First-principles data

Formula & System & Method & Remark & IR intensity per cell with the field normal to the surface [km/mol] \\
\hline
(101) surface of α-cristobalite SiO$_2$ with 4.9 NH$_2$ groups per nm² & band of the scissor of NH2 bonded to Si (one mode per cell) at the reacting site before the step N-H* + SiMe3(NMe2) → N-SiMe3* + HNMe2, 1.6 nm² cell & PBEsol & not checked against measurements; one of several forms of this termination & 26 \\
silicon (001) (clean, 2x1 reconstruction) & band of the symmetric Ge-H stretch of GeH3 bonded to Ge (one mode per cell) at the reacting site after the step GeH4(g) → GeH3* + H* (at neighbouring atoms of two dimers in one row (bare Ge and bare Ge)), 2.4 nm² cell & PBEsol & not checked against measurements; the product may have lower forms & 27 \\